DFT results

| Formula | Space group | System | Theory | Result |
|---|---|---|---|---|
| BaPt₂O₄ | Pnma | temperature: 300 | Boltzmann equation in PET-MAD, on a structure that the potential relaxed and DFT didn't | share of the lattice thermal conductivity that is tunnelling between modes at 300 K by the Boltzmann equation in a learned potential 2 %; share of the heat-carrying phonons' scattering that is by four-phonon collisions at 300 K by the Boltzmann equation in a learned potential 4 %; free path beyond which half of the heat is carried at 300 K by the Boltzmann equation in a learned potential 22.1 nm |
| KAlSn | P6₃/mmc | temperature: 300, grain: 50 | Boltzmann equation in PET-MAD, on a structure that the potential relaxed and DFT didn't | share of the lattice thermal conductivity that is tunnelling between modes at 300 K by the Boltzmann equation in a learned potential 1 %; share of the heat-carrying phonons' scattering that is by four-phonon collisions at 300 K by the Boltzmann equation in a learned potential 20 %; free path beyond which half of the heat is carried at 300 K by the Boltzmann equation in a learned potential 35.1 nm; mean lattice thermal conductivity in grains of 50 nm at 300 K by the Boltzmann equation in a learned potential 2.56 W/(m K) |
| Na₂WO₄ | Fd3̄m | temperature: 300 | Boltzmann equation in PET-MAD, on a structure that the potential relaxed and DFT didn't | share of the lattice thermal conductivity that is tunnelling between modes at 300 K by the Boltzmann equation in a learned potential 13 %; share of the heat-carrying phonons' scattering that is by four-phonon collisions at 300 K by the Boltzmann equation in a learned potential 12 %; free path beyond which half of the heat is carried at 300 K by the Boltzmann equation in a learned potential 12.6 nm |
| CsAgHg₃O₄ | P4̄2₁m | temperature: 300 | Boltzmann equation in PET-MAD, on a structure that the potential relaxed and DFT didn't | share of the lattice thermal conductivity that is tunnelling between modes at 300 K by the Boltzmann equation in a learned potential 39 %; share of the heat-carrying phonons' scattering that is by four-phonon collisions at 300 K by the Boltzmann equation in a learned potential 26 %; free path beyond which half of the heat is carried at 300 K by the Boltzmann equation in a learned potential 2.3 nm |
| NaRhO₂ | Fd3̄m | temperature: 300 | Boltzmann equation in PET-MAD, on a structure that the potential relaxed and DFT didn't | share of the lattice thermal conductivity that is tunnelling between modes at 300 K by the Boltzmann equation in a learned potential 2 %; share of the heat-carrying phonons' scattering that is by four-phonon collisions at 300 K by the Boltzmann equation in a learned potential 9 %; free path beyond which half of the heat is carried at 300 K by the Boltzmann equation in a learned potential 111.3 nm |
| ordered K₁.₅Na₁.₅Sb | P2₁/m | temperature: 300 | Boltzmann equation in PET-MAD, on a structure that the potential relaxed and DFT didn't | share of the lattice thermal conductivity that is tunnelling between modes at 300 K by the Boltzmann equation in a learned potential 32 %; share of the heat-carrying phonons' scattering that is by four-phonon collisions at 300 K by the Boltzmann equation in a learned potential 14 %; free path beyond which half of the heat is carried at 300 K by the Boltzmann equation in a learned potential 7.6 nm |
| Bi₂MgPtO₆ | P2₁/c | temperature: 300 | Boltzmann equation in PET-MAD, on a structure that the potential relaxed and DFT didn't | share of the lattice thermal conductivity that is tunnelling between modes at 300 K by the Boltzmann equation in a learned potential 13 %; share of the heat-carrying phonons' scattering that is by four-phonon collisions at 300 K by the Boltzmann equation in a learned potential 5 %; free path beyond which half of the heat is carried at 300 K by the Boltzmann equation in a learned potential 38.9 nm |
| NaCuO₂ | Cmcm | temperature: 300 | Boltzmann equation in PET-MAD, on a structure that the potential relaxed and DFT didn't | share of the lattice thermal conductivity that is tunnelling between modes at 300 K by the Boltzmann equation in a learned potential 4 %; share of the heat-carrying phonons' scattering that is by four-phonon collisions at 300 K by the Boltzmann equation in a learned potential 15 %; free path beyond which half of the heat is carried at 300 K by the Boltzmann equation in a learned potential 10.1 nm |
| NaCa₃I₇ | P1̄ | temperature: 300 | Boltzmann equation in PET-MAD, on a structure that the potential relaxed and DFT didn't | share of the lattice thermal conductivity that is tunnelling between modes at 300 K by the Boltzmann equation in a learned potential 25 %; share of the heat-carrying phonons' scattering that is by four-phonon collisions at 300 K by the Boltzmann equation in a learned potential 17 %; free path beyond which half of the heat is carried at 300 K by the Boltzmann equation in a learned potential 15.2 nm |
| Lu₂HgS₄ | Fd3̄m | temperature: 300 | Boltzmann equation in PET-MAD, on a structure that the potential relaxed and DFT didn't | share of the lattice thermal conductivity that is tunnelling between modes at 300 K by the Boltzmann equation in a learned potential 11 %; share of the heat-carrying phonons' scattering that is by four-phonon collisions at 300 K by the Boltzmann equation in a learned potential 12 %; free path beyond which half of the heat is carried at 300 K by the Boltzmann equation in a learned potential 14.8 nm |
| RuSbAs | Pmn2₁ | temperature: 300 | Boltzmann equation in PET-OMAD, on a structure that the potential relaxed and DFT didn't | share of the lattice thermal conductivity that is tunnelling between modes at 300 K by the Boltzmann equation in a learned potential 0.0 %; share of the heat-carrying phonons' scattering that is by four-phonon collisions at 300 K by the Boltzmann equation in a learned potential 6 %; free path beyond which half of the heat is carried at 300 K by the Boltzmann equation in a learned potential 52.5 nm |
| Cs₃LaCu₂Te₄ | C2/m | temperature: 300 | Boltzmann equation in PET-MAD, on a structure that the potential relaxed and DFT didn't | share of the lattice thermal conductivity that is tunnelling between modes at 300 K by the Boltzmann equation in a learned potential 9 %; share of the heat-carrying phonons' scattering that is by four-phonon collisions at 300 K by the Boltzmann equation in a learned potential 12 %; free path beyond which half of the heat is carried at 300 K by the Boltzmann equation in a learned potential 12.1 nm |
| NaYO₂ | R3̄m | temperature: 300 | Boltzmann equation in PET-MAD, on a structure that the potential relaxed and DFT didn't | share of the lattice thermal conductivity that is tunnelling between modes at 300 K by the Boltzmann equation in a learned potential 3 %; share of the heat-carrying phonons' scattering that is by four-phonon collisions at 300 K by the Boltzmann equation in a learned potential 14 %; free path beyond which half of the heat is carried at 300 K by the Boltzmann equation in a learned potential 13.2 nm |
| PtGe₂O₆ | P4₂/mnm | temperature: 300, grain: 20 | Boltzmann equation in PET-MAD, on a structure that the potential relaxed and DFT didn't | share of the lattice thermal conductivity that is tunnelling between modes at 300 K by the Boltzmann equation in a learned potential 2 %; share of the heat-carrying phonons' scattering that is by four-phonon collisions at 300 K by the Boltzmann equation in a learned potential 4 %; free path beyond which half of the heat is carried at 300 K by the Boltzmann equation in a learned potential 68.4 nm; mean lattice thermal conductivity in grains of 20 nm at 300 K by the Boltzmann equation in a learned potential 7.96 W/(m K) |
| Cs₂MgSiO₄ | Cmc2₁ | temperature: 300 | Boltzmann equation in PET-MAD, on a structure that the potential relaxed and DFT didn't | share of the lattice thermal conductivity that is tunnelling between modes at 300 K by the Boltzmann equation in a learned potential 14 %; share of the heat-carrying phonons' scattering that is by four-phonon collisions at 300 K by the Boltzmann equation in a learned potential 14 %; free path beyond which half of the heat is carried at 300 K by the Boltzmann equation in a learned potential 3.5 nm |
| BaIn₄P₄ | P3̄m1 | temperature: 300 | Boltzmann equation in PET-MAD, on a structure that the potential relaxed and DFT didn't | share of the lattice thermal conductivity that is tunnelling between modes at 300 K by the Boltzmann equation in a learned potential 1 %; share of the heat-carrying phonons' scattering that is by four-phonon collisions at 300 K by the Boltzmann equation in a learned potential 10 %; free path beyond which half of the heat is carried at 300 K by the Boltzmann equation in a learned potential 85.9 nm |
| TlBa₂TaO₆ | I4/m | temperature: 300 | Boltzmann equation in PET-MAD, on a structure that the potential relaxed and DFT didn't | share of the lattice thermal conductivity that is tunnelling between modes at 300 K by the Boltzmann equation in a learned potential 23 %; share of the heat-carrying phonons' scattering that is by four-phonon collisions at 300 K by the Boltzmann equation in a learned potential 15 %; free path beyond which half of the heat is carried at 300 K by the Boltzmann equation in a learned potential 2.5 nm |
| SmMgCuAs₂ | P3m1 | temperature: 300 | Boltzmann equation in PET-OMat, on a structure that the potential relaxed and DFT didn't | share of the lattice thermal conductivity that is tunnelling between modes at 300 K by the Boltzmann equation in a learned potential 8 %; share of the heat-carrying phonons' scattering that is by four-phonon collisions at 300 K by the Boltzmann equation in a learned potential 20 %; free path beyond which half of the heat is carried at 300 K by the Boltzmann equation in a learned potential 13.7 nm |
| P₂S | Ama2 | temperature: 300 | Boltzmann equation in PET-MAD, on a structure that the potential relaxed and DFT didn't | share of the lattice thermal conductivity that is tunnelling between modes at 300 K by the Boltzmann equation in a learned potential 2 %; share of the heat-carrying phonons' scattering that is by four-phonon collisions at 300 K by the Boltzmann equation in a learned potential 9 %; free path beyond which half of the heat is carried at 300 K by the Boltzmann equation in a learned potential 58.0 nm |
| CsTlSnTe5 | I4/mcm | temperature: 300 | Boltzmann equation in PET-MAD, on a structure that the potential relaxed and DFT didn't | share of the lattice thermal conductivity that is tunnelling between modes at 300 K by the Boltzmann equation in a learned potential 32 %; share of the heat-carrying phonons' scattering that is by four-phonon collisions at 300 K by the Boltzmann equation in a learned potential 15 %; free path beyond which half of the heat is carried at 300 K by the Boltzmann equation in a learned potential 5.5 nm |
| chalcopyrite CuBS₂ | - | temperature: 300 | Boltzmann equation in PET-MAD, on a structure that the potential relaxed and DFT didn't | share of the lattice thermal conductivity that is tunnelling between modes at 300 K by the Boltzmann equation in a learned potential 2 %; share of the heat-carrying phonons' scattering that is by four-phonon collisions at 300 K by the Boltzmann equation in a learned potential 9 %; free path beyond which half of the heat is carried at 300 K by the Boltzmann equation in a learned potential 165.2 nm |
| CaAgSb | Pnma | temperature: 300 | Boltzmann equation in PET-MAD, on a structure that the potential relaxed and DFT didn't | share of the lattice thermal conductivity that is tunnelling between modes at 300 K by the Boltzmann equation in a learned potential 16 %; share of the heat-carrying phonons' scattering that is by four-phonon collisions at 300 K by the Boltzmann equation in a learned potential 15 %; free path beyond which half of the heat is carried at 300 K by the Boltzmann equation in a learned potential 12.8 nm |
| Sr₃OI₃Br | P1̄ | temperature: 300 | Boltzmann equation in PET-MAD, on a structure that the potential relaxed and DFT didn't | share of the lattice thermal conductivity that is tunnelling between modes at 300 K by the Boltzmann equation in a learned potential 45 %; share of the heat-carrying phonons' scattering that is by four-phonon collisions at 300 K by the Boltzmann equation in a learned potential 11 %; free path beyond which half of the heat is carried at 300 K by the Boltzmann equation in a learned potential 2.7 nm |
| orthorhombic Ca₂Si | Pnma | temperature: 300 | Boltzmann equation in PET-MAD, on a structure that the potential relaxed and DFT didn't | share of the lattice thermal conductivity that is tunnelling between modes at 300 K by the Boltzmann equation in a learned potential 11 %; share of the heat-carrying phonons' scattering that is by four-phonon collisions at 300 K by the Boltzmann equation in a learned potential 7 %; free path beyond which half of the heat is carried at 300 K by the Boltzmann equation in a learned potential 13.3 nm |
| Hf₂N₂S | P3̄m1 | temperature: 300 | Boltzmann equation in PET-MAD, on a structure that the potential relaxed and DFT didn't | share of the lattice thermal conductivity that is tunnelling between modes at 300 K by the Boltzmann equation in a learned potential 1 %; share of the heat-carrying phonons' scattering that is by four-phonon collisions at 300 K by the Boltzmann equation in a learned potential 5 %; free path beyond which half of the heat is carried at 300 K by the Boltzmann equation in a learned potential 30.2 nm |
| Tl₆UO₁₂ | R3̄ | temperature: 300 | Boltzmann equation in PET-OMat, on a structure that the potential relaxed and DFT didn't | share of the lattice thermal conductivity that is tunnelling between modes at 300 K by the Boltzmann equation in a learned potential 39 %; share of the heat-carrying phonons' scattering that is by four-phonon collisions at 300 K by the Boltzmann equation in a learned potential 10 %; free path beyond which half of the heat is carried at 300 K by the Boltzmann equation in a learned potential 6.8 nm |
| Li₂B₂Se₅ | C2/c | temperature: 300 | Boltzmann equation in PET-MAD, on a structure that the potential relaxed and DFT didn't | share of the lattice thermal conductivity that is tunnelling between modes at 300 K by the Boltzmann equation in a learned potential 4 %; share of the heat-carrying phonons' scattering that is by four-phonon collisions at 300 K by the Boltzmann equation in a learned potential 11 %; free path beyond which half of the heat is carried at 300 K by the Boltzmann equation in a learned potential 81.8 nm |
| BaAs₂O₆ | P3̄1m | temperature: 300 | Boltzmann equation in PET-MAD, on a structure that the potential relaxed and DFT didn't | share of the lattice thermal conductivity that is tunnelling between modes at 300 K by the Boltzmann equation in a learned potential 3 %; share of the heat-carrying phonons' scattering that is by four-phonon collisions at 300 K by the Boltzmann equation in a learned potential 4 %; free path beyond which half of the heat is carried at 300 K by the Boltzmann equation in a learned potential 21.8 nm |
| IrAsTe | Pmn2₁ | temperature: 300 | Boltzmann equation in PET-MAD, on a structure that the potential relaxed and DFT didn't | share of the lattice thermal conductivity that is tunnelling between modes at 300 K by the Boltzmann equation in a learned potential 0.0 %; share of the heat-carrying phonons' scattering that is by four-phonon collisions at 300 K by the Boltzmann equation in a learned potential 3 %; free path beyond which half of the heat is carried at 300 K by the Boltzmann equation in a learned potential 114.7 nm |
| Cs2BaCdSb2 | Pmc21 | temperature: 300 | Boltzmann equation in PET-MAD, on a structure that the potential relaxed and DFT didn't | share of the lattice thermal conductivity that is tunnelling between modes at 300 K by the Boltzmann equation in a learned potential 43 %; share of the heat-carrying phonons' scattering that is by four-phonon collisions at 300 K by the Boltzmann equation in a learned potential 16 %; free path beyond which half of the heat is carried at 300 K by the Boltzmann equation in a learned potential 3.3 nm |
| Li₂Zn₃Mo₄N₈ | P3̄m1 | temperature: 300 | Boltzmann equation in PET-MAD, on a structure that the potential relaxed and DFT didn't | share of the lattice thermal conductivity that is tunnelling between modes at 300 K by the Boltzmann equation in a learned potential 1 %; share of the heat-carrying phonons' scattering that is by four-phonon collisions at 300 K by the Boltzmann equation in a learned potential 9 %; free path beyond which half of the heat is carried at 300 K by the Boltzmann equation in a learned potential 28.3 nm; lattice thermal conductivity along a at 300 K by the Boltzmann equation in a learned potential 34.10 W/(m K); lattice thermal conductivity along b at 300 K by the Boltzmann equation in a learned potential 34.10 W/(m K); lattice thermal conductivity along c at 300 K by the Boltzmann equation in a learned potential 3.12 W/(m K) |
| layered LiCoO2 | R-3m | temperature: 300 | Boltzmann equation in PET-MAD, on a structure that the potential relaxed and DFT didn't | share of the lattice thermal conductivity that is tunnelling between modes at 300 K by the Boltzmann equation in a learned potential 1 %; share of the heat-carrying phonons' scattering that is by four-phonon collisions at 300 K by the Boltzmann equation in a learned potential 15 %; free path beyond which half of the heat is carried at 300 K by the Boltzmann equation in a learned potential 22.5 nm |